Simulation summary

HgSiN₂ (112̄0) surface in P3m1, 4.7 Å thick film by DFT-r2SCAN (remark: doubtful: the cells may differ in a second way, such as a distortion that only some of them made, so their differences needn't come from the stated change) → ionization potential 6.1 eV
GeSi3C3Sn in P3m1, (11-20) surface, 5.1 Å film by PBEsol+D3 → density of states within about 0.2 eV of the Fermi energy 0.420 states/eV per atom
B1 PbSe (110) surface, 8.7 Å thick film by DFT (LDA) → γ_surf 0.4 J/m^2
A-type Lu2O3 in P-3m1 by HSE06@PBE → computed Eg 5.8 eV [lab value: Lu2O3 (cubic, Ia-3): band gap = 5.8 eV]
NbVN₂ in Pmma, neutral antisite Nb on the vanadium sublattice (Nb_V), supercell size: 32 atoms by DFT-PBE → average displacement of first-nearest-neighbor atoms away from the defect site 0.043 angstrom, maximum host-atom displacement 0.044 angstrom
Ga₃AlAsP₂Sb in Pmm2 by DFT-PBEsol → shear modulus (VRH average) 42.32 GPa, aggregate Young's modulus Y (VRH) 106.0 GPa, maximum phonon frequency at Γ (simulation cell) 397.8 1/cm, ΔH_mix relative to Ga₃AlAs₃Sb (Pmm2) and Ga₃AlP₃Sb (Pmm2) 10.42 meV atom⁻¹
ZrMoS₄ in P6̄m2, neutral antisite S on the Mo sublattice (S_Mo), supercell size: 24 atoms by PBE+D3(BJ) (remark: doubtful: the average over energy may be far from the value at the Fermi level itself, and can even change the other way) → density of states within about 0.4 eV of the Fermi energy 0.354 states/eV per atom
zincblende MgTe (110) surface, 9.2 Å thick film by PET-OMAD-S+D3(BJ) (machine-learned potential) → γ_surf 0.5 J/m^2
ScVGe₂Si₂ (010) surface in Amm2, 5.4 Å thick film by DFT-PBEsol → mean nearest-neighbor separation 2.534 angstrom, film thickness (nucleus to nucleus) 4.076 angstrom, closest atom–atom distance 2.429 angstrom
LaScSb (100) surface in I4/mmm, 4.5 Å thick film by DFT-PBE → work function Φ 2.3 eV
RbCuBr₃ (010) surface in Pbcn, 6.1 Å thick film by DFT-r2SCAN (remark: not the ground state) → electron affinity χ 4.7 eV
LiZn (110) surface in Pm3̄m, 8.6 Å thick film by DFT-PBEsol → γ_surf 0.7 J/m^2